Within r²SCAN shifted to the HSE06 gap, F4La2S (P4_2/mnm) is found to have an ordinary-ray index of refraction at a wavelength of 589 nm of 1.97 and a refractive index for 589 nm light polarised parallel to the c-axis of 1.95.

pyroxmangite (manganese metasilicate) was studied in r²SCAN+U shifted to the HSE06 gap, where its refractive index at 589 nm in a direction 26° from the a axis equals 1.72, its refractive index at 589 nm for light polarized at 42° to b equals 1.73 and its refractive index at 589 nm for light polarized at 48° to b equals 1.74.

Within r²SCAN shifted to the HSE06 gap, Na5PS4F2 (Amm2) is found to have a refractive index for 589 nm light polarised parallel to the a-axis of 1.86, a refractive index nb at 589 nm of 1.87 and a refractive index for 589 nm light polarised parallel to the c-axis of 1.87.

Cs2Cu2PaSe4 (C2/m) was studied in r²SCAN+rVV10 shifted to the HSE06 gap, where its RI (λ = 589 nm, ⊥ ab plane) equals 2.38, its refractive index nb at 589 nm equals 2.60 and its refractive index for 589 nm light polarised parallel to the a-axis equals 2.66.